First-principles data

crystal; symmetry; system; method; result
TeBiCl; Cmc2_1, No. 36; -; HSE06+D3; "lattice parameter a 4.253 Å; unit cell dimension b 7.362 Å; lattice parameter c 12.94 Å; crystallographic density Dx 6.100 g/cm^3; mean nearest-neighbour distance 2.974 Å; average nearest-neighbor distance around Bi (CN = 6) 2.982 Å"
CrPO5; -; S substituting for P in a sheet, 1 in 4; r2SCAN; "lattice parameter a 5.841 Å; out-of-plane distance between the outermost atoms 5.795 Å; mean dopant–neighbour distance over the 4 closest atoms 1.474 Å; relative change in area per atom 1.755 %"
Rb3VCO8; Cm, No. 8; -; HSE06; "lattice parameter a 9.345 Å; unit cell dimension b 9.682 Å; lattice parameter c 5.903 Å"
Bi2STeI2; -; Br substituting for I (site 2 of 2) in a sheet, 1 in 12; r2SCAN; "lattice parameter a 4.279 Å; unit cell dimension b 7.548 Å; out-of-plane distance between the outermost atoms 3.961 Å; mean dopant–neighbour distance over the 3 closest atoms 3.108 Å; relative change in area per atom -0.491 %"
Co4Ag5Cu3; P3m1; Au substituting for Ag (site 5 of 5), 5% Au; r2SCAN; "lattice parameter a 2.707 Å; lattice parameter c 26.29 Å; mean dopant–neighbour distance over the 12 closest atoms 2.842 Å; relative change in volume per atom 0.234 %"
CdSnGePAs; P1, No. 1; -; r2SCAN; "lattice parameter a 3.903 Å; unit cell dimension b 5.085 Å; lattice parameter c 6.591 Å"
NbMoS2Se2; P3m1; I substituting for Se (next to 3 Nb), 1 in 8; r²SCAN+D3(BJ); "lattice parameter a 3.325 Å; lattice parameter c 12.75 Å; mean dopant–neighbour distance over the 3 closest atoms 2.822 Å; relative change in volume per atom 2.152 %"
beta-cupric selenide; -; -; PBEsol; "lattice parameter a 3.874 Å; unit cell dimension b 6.995 Å; lattice parameter c 16.86 Å"
L12 TiPt3; Pm-3m, No. 221; Sc_{Ti}, 1 out of 8; r2SCAN; "lattice parameter a 3.928 Å; mean dopant–neighbour distance over the 12 closest atoms 2.812 Å; relative change in volume per atom 0.523 %"
Mg2Zn4Se3Te3; Cm, No. 8; -; r2SCAN; "lattice parameter a 15.73 Å; unit cell dimension b 4.232 Å; lattice parameter c 10.11 Å"
stannite copper cadmium tin sulphide; -; Er_{Cd}, 1 out of 4; PBEsol; "lattice parameter a 5.584 Å; lattice parameter c 10.77 Å; mean dopant–neighbour distance over the 4 closest atoms 2.627 Å; relative change in volume per atom 1.401 %"
In2SnO5; Cmcm, No. 63; Ga_{In}, 1 out of 8; r2SCAN; "lattice parameter a 3.975 Å; unit cell dimension b 10.65 Å; lattice parameter c 10.48 Å; mean dopant–neighbour distance over the 6 closest atoms 2.123 Å; relative change in volume per atom -1.934 %"